DFT results

| compound | symmetry | system | theory | atomic volume [Å^3/atom] |
|---|---|---|---|---|
| hafnium titanium iridium silicide HfTiIr2Si4 | Pm | +2% biaxial strain in the (001) plane | GGA-PBEsol | 14.7 |
| Ge2CO6 | C2 | +0.8% biaxial strain in the (001) plane | GGA-PBEsol | 11.2 |